Computed values

Within DFT-PBEsol, the scandium zinc tin oxide Sc2ZnSnO6 (No. 146) is found to have a formation energy of -2.58 eV per atom. H2HfTe (No. 107) was studied in DFT-r2SCAN, where its volume equals 14.8 Å³ per atom.